DFT results

## TiMnGe (space group P-62m, no. 189)
r2SCAN results
E_f: -0.58 eV per atom

## Y2CSb (space group P6_3/mmc, no. 194)
r2SCAN results
density of states at the Fermi level with spin-orbit coupling: 0.28 per eV per atom

## TbRu4P12 (space group Im-3, no. 204)
r2SCAN results
E_f: -0.73 eV per atom

## Y4CoSe2S (space group P2/m, no. 10)
r2SCAN results
per-atom electron population of the occupied Y(4d) states: 2.1
mean energy of the filled yttrium 4d states measured from the Fermi level: -2.98 eV
per-atom electron population of the occupied Co(3d) states: 7.9
mean energy of the filled cobalt 3d states measured from the Fermi level: -2.03 eV
per-atom electron population of the occupied Se(4p) states: 4.7
mean energy of the filled selenium 4p states measured from the Fermi level: -4.51 eV